## disordered RuO₂ on Ru(0001) with an OH density of 3.8 nm⁻² (ruthenium native-oxide model), bis(ethylcyclopentadienyl)ruthenium adsorbed on a full inhibitor layer of butylphosphonic acid (bound by BuPO3H2 + OH* → PC4H10O3* + H2O; 3.8 per nm²), A = 1.57 nm² per cell
transition-state theory on optB88-vdW//r²SCAN+rVV10 results
remark: not checked against measurements; its electronic state is in doubt; one patch of a glass that a learned potential made; with estimated vibrations
Arrhenius activation energy of molecular desorption (250 °C): 1.01 eV
log10 of the rate constant of molecular desorption in s⁻¹ (150 °C): 6.2
log10 of the rate constant of molecular desorption in s⁻¹ (250 °C): 8.5
log10 of the rate constant of molecular desorption in s⁻¹ (350 °C): 10.0

## (2×1)-O/Mo(110) with 1/2 ML of O at 3-fold sites, HfCl4 adsorbed on a full inhibitor layer of butanethiol (bound by BuSH → C4H9S* + ½ H2; 5.0 per nm²), A = 1.82 nm² per cell
transition-state theory on r²SCAN+rVV10 results
remark: not checked against measurements; with estimated vibrations
Arrhenius activation energy of molecular desorption (250 °C): 0.39 eV
log10 of the prefactor of molecular desorption in s⁻¹ (250 °C): 16.5
log10 of the rate constant of molecular desorption in s⁻¹ (150 °C): 11.8
log10 of the rate constant of molecular desorption in s⁻¹ (250 °C): 12.7

## OH-terminated amorphous HfO₂ (6.7 OH nm⁻²), (cyclopentadienyl)trimethoxohafnium adsorbed on a full inhibitor layer of aniline (bound by aniline + OH* → C6H6N* + H2O; 4.2 per nm²), A = 1.19 nm² per cell
transition-state theory on HSE06-D3(BJ)//r²SCAN+rVV10 results
remark: not checked against measurements; one patch of a glass that a learned potential made; with estimated vibrations
Arrhenius activation energy of molecular desorption (250 °C): 0.62 eV
log10 of the rate constant of molecular desorption in s⁻¹ (150 °C): 10.9
log10 of the rate constant of molecular desorption in s⁻¹ (250 °C): 12.3

## clean (10-10) surface of ruthenium, MoCl5 adsorbed on a full inhibitor layer of aniline (bound by aniline → C6H6N* + ½ H2; 3.3 per nm²), less one molecule per cell,, A = 0.92 nm² per cell
transition-state theory on r²SCAN+rVV10 results
remark: not checked against measurements; r2SCAN+rVV10's magnetism here may be an artefact; with estimated vibrations
Arrhenius activation energy of molecular desorption (400 °C): 3.34 eV
log10 of the prefactor of molecular desorption in s⁻¹ (400 °C): 18.8
log10 of the rate constant of molecular desorption in s⁻¹ (250 °C): -13.4
log10 of the rate constant of molecular desorption in s⁻¹ (400 °C): -6.2
log10 of the rate constant of molecular desorption in s⁻¹ (550 °C): -1.7

## clean (111) surface of copper, SiH3(NSi2H6) adsorbed on a full inhibitor layer of butanethiol (bound by BuSH → C4H9S* + ½ H2; 6.1 per nm²), less one molecule per cell,, A = 1.48 nm² per cell
transition-state theory on optB88-vdW//r²SCAN+rVV10 results
remark: not checked against measurements; with estimated vibrations
Arrhenius activation energy of molecular desorption (250 °C): 0.53 eV
log10 of the rate constant of molecular desorption in s⁻¹ (150 °C): 9.7
log10 of the rate constant of molecular desorption in s⁻¹ (250 °C): 11.0
log10 of the rate constant of molecular desorption in s⁻¹ (350 °C): 11.8

## (2×1)-reconstructed Si(100) with each dimer capped by one OH and one H (OH groups all on the same side of the row), RuO4 adsorbed, A = 1.18 nm² per cell
transition-state theory on rev-vdW-DF2//r²SCAN+rVV10 results
remark: not checked against measurements; a lower, reacted state exists; an electron probably moves on adsorption
Arrhenius activation energy of molecular desorption (250 °C): 0.61 eV
log10 of the rate constant of molecular desorption in s⁻¹ (150 °C): 8.9
log10 of the rate constant of molecular desorption in s⁻¹ (250 °C): 10.3
log10 of the rate constant of molecular desorption in s⁻¹ (350 °C): 11.2
log10 of the rate constant of molecular desorption in s⁻¹ (450 °C): 11.8

## model native oxide of W: a-WO₃, 4.1 OH nm⁻², H2O adsorbed on a full inhibitor layer of trimethoxy(propyl)silane (bound by Si(nPr)(OMe)3 + H* → SiC5H13O2* + CH4O; 2.0 per nm²), A = 1.46 nm² per cell
transition-state theory on r²SCAN+rVV10 results
remark: this method missed its lab check on layers' densities and losses; one patch of a glass that a learned potential made
Arrhenius activation energy of molecular desorption (250 °C): 0.26 eV
log10 of the prefactor of molecular desorption in s⁻¹ (250 °C): 14.9
log10 of the rate constant of molecular desorption in s⁻¹ (150 °C): 11.8
log10 of the rate constant of molecular desorption in s⁻¹ (250 °C): 12.4
log10 of the rate constant of molecular desorption in s⁻¹ (350 °C): 12.8
log10 of the rate constant of molecular desorption in s⁻¹ (450 °C): 13.0

## clean (111) surface of rhodium, HfCl4 adsorbed on a full inhibitor layer of aniline (bound by aniline → C6H6N* + ½ H2; 3.0 per nm²), less one molecule per cell,, A = 0.99 nm² per cell
transition-state theory on r²SCAN+rVV10 results
remark: not checked against measurements; r2SCAN+rVV10's magnetism here may be an artefact; the inhibitors move aside, over an unknown barrier; with estimated vibrations
Arrhenius activation energy of molecular desorption (250 °C): 1.89 eV
log10 of the prefactor of molecular desorption in s⁻¹ (250 °C): 17.5
log10 of the rate constant of molecular desorption in s⁻¹ (150 °C): -5.1
log10 of the rate constant of molecular desorption in s⁻¹ (250 °C): -0.8
log10 of the rate constant of molecular desorption in s⁻¹ (350 °C): 2.2

## clean (110) surface of tungsten, tetrakis(dimethylamido)hafnium adsorbed on a full inhibitor layer of pentanenitrile (bound by BuCN → C5H8N* + ½ H2; 2.7 per nm²), A = 1.48 nm² per cell
transition-state theory on optB88-vdW//r²SCAN+rVV10 results
remark: not checked against measurements; with estimated vibrations
Arrhenius activation energy of molecular desorption (250 °C): 0.96 eV
log10 of the rate constant of molecular desorption in s⁻¹ (150 °C): 7.6
log10 of the rate constant of molecular desorption in s⁻¹ (250 °C): 9.8
log10 of the rate constant of molecular desorption in s⁻¹ (350 °C): 11.3

## amorphous SiO2 with 4.1 OH per nm², HfCl4 adsorbed on a full inhibitor layer of (dimethylamino)dimethyl(octyl)silane (bound by SiMe2(nOct)(NMe2) + H* → SiC10H23* + C2H7N; 2.8 per nm²), 1.45 nm² cell
transition-state theory on ωB97M-V//r²SCAN+rVV10 results
remark: not checked against measurements; one patch of a glass that a learned potential made; the slab has a lower form; with estimated vibrations
Arrhenius activation energy of molecular desorption (250 °C): 0.63 eV
log10 of the rate constant of molecular desorption in s⁻¹ (150 °C): 9.0
log10 of the rate constant of molecular desorption in s⁻¹ (250 °C): 10.4
log10 of the rate constant of molecular desorption in s⁻¹ (350 °C): 11.4

## hydroxylated rutile SnO₂(110) surface, terminal OH density 4.7 nm⁻² and bridging OH density 4.7 nm⁻², tricarbonyl(2,3-dimethylbutadiene)ruthenium adsorbed, A = 1.29 nm² per cell
transition-state theory on optB88-vdW//r²SCAN+rVV10 results
remark: not checked against measurements; sensitive to the slab's thickness
Arrhenius activation energy of molecular desorption (250 °C): 0.67 eV
log10 of the rate constant of molecular desorption in s⁻¹ (150 °C): 9.6
log10 of the rate constant of molecular desorption in s⁻¹ (250 °C): 11.2
log10 of the rate constant of molecular desorption in s⁻¹ (350 °C): 12.2
log10 of the rate constant of molecular desorption in s⁻¹ (450 °C): 12.9

## wz-CoO(0001) with 5.7 bridging OH nm⁻², as a model of the native oxide on cobalt, HfCl4 adsorbed on a full inhibitor layer of butylphosphonic acid (bound by BuPO3H2 → PC4H10O3* + H*; 2.8 per nm²), less one molecule per cell,, A = 1.40 nm² per cell
transition-state theory on optB88-vdW//r²SCAN+rVV10 results
remark: not checked against measurements; this method nearly closes the oxide's gap; with estimated vibrations
Arrhenius activation energy of molecular desorption (250 °C): 2.93 eV
log10 of the rate constant of molecular desorption in s⁻¹ (150 °C): -17.0
log10 of the rate constant of molecular desorption in s⁻¹ (250 °C): -10.3
log10 of the rate constant of molecular desorption in s⁻¹ (350 °C): -5.8

## amorphous Al₂O₃ with no terminating surface groups, HfCl4 adsorbed on a full inhibitor layer of aniline (bound by aniline → C6H6N* + H*; 2.7 per nm²), less one molecule per cell,, A = 1.11 nm² per cell
transition-state theory on HSE06-D3(BJ)//r²SCAN+rVV10 results
remark: not checked against measurements; one patch of a glass that a learned potential made; with estimated vibrations
Arrhenius activation energy of molecular desorption (250 °C): 2.04 eV
log10 of the rate constant of molecular desorption in s⁻¹ (150 °C): -6.3
log10 of the rate constant of molecular desorption in s⁻¹ (250 °C): -1.6
log10 of the rate constant of molecular desorption in s⁻¹ (350 °C): 1.5

## clean (111) surface of iridium, bis(ethylcyclopentadienyl)ruthenium adsorbed on a full inhibitor layer of (dimethylamino)trimethylsilane (bound by SiMe3(NMe2) → SiC5H14N* + ½ H2; 1.9 per nm²), A = 1.59 nm² per cell
transition-state theory on optB88-vdW//r²SCAN+rVV10 results
remark: not checked against measurements; with estimated vibrations
Arrhenius activation energy of molecular desorption (250 °C): 0.92 eV
log10 of the rate constant of molecular desorption in s⁻¹ (150 °C): 7.3
log10 of the rate constant of molecular desorption in s⁻¹ (250 °C): 9.4
log10 of the rate constant of molecular desorption in s⁻¹ (350 °C): 10.8

## clean TiN(100) surface, Mo(CO)6 adsorbed on a full inhibitor layer of benzaldehyde (bound by benzaldehyde → benzaldehyde*; 2.2 per nm²), A = 1.78 nm² per cell
transition-state theory on r²SCAN+rVV10 results
remark: not checked against measurements; its electronic state is in doubt; with estimated vibrations
Arrhenius activation energy of molecular desorption (250 °C): 0.77 eV
log10 of the prefactor of molecular desorption in s⁻¹ (250 °C): 18.9
log10 of the rate constant of molecular desorption in s⁻¹ (150 °C): 9.7
log10 of the rate constant of molecular desorption in s⁻¹ (250 °C): 11.5
log10 of the rate constant of molecular desorption in s⁻¹ (350 °C): 12.6

## native oxide of molybdenum, modeled as amorphous MoO₃ with 4.1 OH per nm², tetrakis(dimethylamido)hafnium adsorbed on a full inhibitor layer of bis(dimethylamino)dimethylsilane (bound by SiMe2(NMe2)2 + H* → SiC4H12N* + C2H7N; 2.0 per nm²), A = 1.46 nm² per cell
transition-state theory on rev-vdW-DF2//r²SCAN+rVV10 results
remark: not checked against measurements; one patch of a glass that a learned potential made; with estimated vibrations
Arrhenius activation energy of molecular desorption (250 °C): 0.79 eV
log10 of the rate constant of molecular desorption in s⁻¹ (150 °C): 11.0
log10 of the rate constant of molecular desorption in s⁻¹ (250 °C): 12.8

## 4H-SiC(0001), with one H on each top Si atom, (1-ethyl-1,4-cyclohexadiene)(ethylbenzene)ruthenium adsorbed, 0.98 nm² cell
transition-state theory on rev-vdW-DF2//r²SCAN+rVV10 results
remark: not checked against measurements; crowded by its periodic images; on the hexagonally stacked one of this polytype's two terraces
Arrhenius activation energy of molecular desorption (250 °C): 0.62 eV
log10 of the rate constant of molecular desorption in s⁻¹ (150 °C): 10.5
log10 of the rate constant of molecular desorption in s⁻¹ (250 °C): 11.9
log10 of the rate constant of molecular desorption in s⁻¹ (350 °C): 12.8

## amorphous Ta2O5 with 4.7 OH per nm², carrying the product of O-H* + Ru(acac)3 → O-Ru(acac)2* + Hacac, H2 adsorbed, A = 1.27 nm² per cell
transition-state theory on optB88-vdW//r²SCAN+rVV10 results
remark: not checked against measurements; a structure isn't fully relaxed; one patch of a glass that a learned potential made; the slab has a lower form
Arrhenius activation energy of molecular desorption (250 °C): 0.51 eV
log10 of the rate constant of molecular desorption in s⁻¹ (150 °C): 9.1
log10 of the rate constant of molecular desorption in s⁻¹ (250 °C): 10.2
log10 of the rate constant of molecular desorption in s⁻¹ (350 °C): 11.0
log10 of the rate constant of molecular desorption in s⁻¹ (450 °C): 11.6

## clean (0001) surface of cobalt, bis(ethylbenzene)molybdenum adsorbed, A = 1.47 nm² per cell
transition-state theory on optB88-vdW//r²SCAN+rVV10 results
remark: not checked against measurements; a structure isn't fully relaxed; the adsorbed molecule has a nearly broken bond
Arrhenius activation energy of molecular desorption (250 °C): 1.78 eV
log10 of the rate constant of molecular desorption in s⁻¹ (150 °C): -3.7
log10 of the rate constant of molecular desorption in s⁻¹ (250 °C): 0.3
log10 of the rate constant of molecular desorption in s⁻¹ (350 °C): 3.1
log10 of the rate constant of molecular desorption in s⁻¹ (450 °C): 5.0

## hydroxylated wurtzite ZnO(0001), with 5.6 bridging OH per nm², HfCl4 adsorbed on a full inhibitor layer of butanethiol (bound by BuSH + OH* → C4H9S* + H2O; 5.5 per nm²), less one molecule per cell,, 1.44 nm² cell
transition-state theory on ωB97M-V//r²SCAN+rVV10 results
remark: not checked against measurements; the polar slab has an unscreened field; with estimated vibrations
Arrhenius activation energy of molecular desorption (250 °C): 1.01 eV
log10 of the rate constant of molecular desorption in s⁻¹ (150 °C): 5.9
log10 of the rate constant of molecular desorption in s⁻¹ (250 °C): 8.2
log10 of the rate constant of molecular desorption in s⁻¹ (350 °C): 9.8